Calculated properties

PET-MAD-S 1.6 (machine-learned potential) predicts that a neutral Cu-on-Pt antisite defect (CuPt) in orthorhombic Al8 Cu1 Pt1 Rh2 [C222] (pure-element reservoirs, 48-atom supercell) has a formation enthalpy of 1.85 eV. WC predicts that the neutral Se vacancy (VSe) in tetragonal Br4 Cl2 Se1 Tl2 [I4/m] (pure-element reservoirs, 36-atom supercell) (remark: doubtful: the cell's symmetry or starting geometry may have kept it from a lower structure) has a formation enthalpy of 3.33 eV. HSE06 hybrid DFT predicts that a neutral In-on-Sb antisite in Ti4InSbN2 [P-6m2] (32-atom cell, from the pure elements) (remark: doubtful: it includes the strain energy of another functional's geometry) has a formation enthalpy of 0.08 eV. r2SCAN meta-GGA predicts that a neutral Ir-on-Y antisite defect (IrY) (6-fold site) in monoclinic Ir3 Y5 [Cc] (32-atom simulation cell, Y-rich chemical potentials) has a formation enthalpy of 3.02 eV. HSE06 hybrid DFT gives a neutral Y vacancy in Y4Sn3 [I-43d] (28-atom cell, Y-rich) (remark: doubtful: it includes the strain energy of another functional's geometry) a formation enthalpy of 3.45 eV. DFT (PBEsol) gives a neutral Pd vacancy in LaPdMnGe2 [I-4m2] (25-atom cell, from the pure elements) a formation enthalpy of 1.98 eV. r2SCAN meta-GGA predicts that a neutral Ti-on-Mo antisite defect (TiMo) (site 2 of 3) in rhombohedral Mo7 Ti1 [R3̄m] (32-atom simulation cell, Ti-rich chemical potentials) has a formation enthalpy of -0.40 eV. r²SCAN+rVV10 gives a neutral Te-on-Se antisite defect (TeSe) in a sheet of Pt3 S4 Se1 Te1 (pure-element reservoirs, 36-atom supercell) a formation enthalpy of 0.31 eV. DFT (PBEsol) gives a neutral Co-on-B antisite in Sc2Co6B [Fm-3m] (36-atom cell, from the pure elements) (remark: doubtful: the cells may be in different spin or electronic states, so their differences needn't come from the stated change) a formation enthalpy of 3.07 eV. HSE06 hybrid DFT predicts that a neutral In-on-Co antisite defect (InCo) in tetragonal Co1 In5 La1 [P4/mmm] (pure-element reservoirs, 28-atom supercell) (remark: doubtful: it includes the strain energy of another functional's geometry) has a formation enthalpy of 0.31 eV. HSE06 hybrid DFT predicts that a neutral Ti-on-Al antisite defect (TiAl) (site 2 of 3) in tetragonal Al3 Rh4 Ti1 [P4/mmm] (pure-element reservoirs, 32-atom supercell) (remark: doubtful: it includes the strain energy of another functional's geometry) has a formation enthalpy of 1.17 eV. DFT (PBEsol) predicts that a neutral C-on-N antisite defect (CN) in triclinic ordered Hg₀.₅Zn₀.₅C₂N₂S₂ [P1] (pure-element reservoirs, 28-atom supercell) (remark: doubtful: it relaxed to a cell whose proportions differ from the given one's by over 8%) has a formation enthalpy of 3.54 eV. BEEF-vdW predicts that the neutral Ir vacancy (VIr) (4-fold site) in tetragonal Ga1 Ir2 Sn1 Sr1 [P4/nmm] (pure-element reservoirs, 30-atom supercell) (remark: doubtful: it includes the strain energy of another functional's geometry) has a formation enthalpy of 0.52 eV. r2SCAN meta-GGA gives the neutral Pt vacancy (VPt) (site 1 of 5) in monoclinic Ag7 Pt5 [Pm] (36-atom simulation cell, Ag-rich chemical potentials) a formation enthalpy of 1.37 eV. DFT (PBEsol) gives a neutral Ni vacancy (site 1 of 5) in MnFeNi14 [P4/mmm] (32-atom cell, from the pure elements) a formation enthalpy of 1.58 eV. DFT (PBEsol) gives a neutral Ge vacancy in SnGe2SiO8 [P2/m] (48-atom cell, from the pure elements) a formation enthalpy of 11.64 eV.